1. VRh$_3$ intermetallic (space group Pm-3m, No. 221), +1.6% equibiaxial strain in (111): M06-SX calculated band gap 0.00 eV
2. ordered W$_{0.75}$Mo$_{0.25}$O$_3$ (space group Pmm2, No. 25), +1% equibiaxial strain in (010): r2SCAN (remark: doubtful) m$_h$* (harmonic average over directions) 1.609 m_e
3. ZrC$_{12}$ (zirconium carbide) (space group Fm-3m, No. 225): r2SCAN cell volume per atom 7.1 Å^3/atom
4. krypton (space group P6$_3$/mmc, No. 194): LDA (VWN) (remark: doubtful) m$_h$* (harmonic average over directions) 3.028 m_e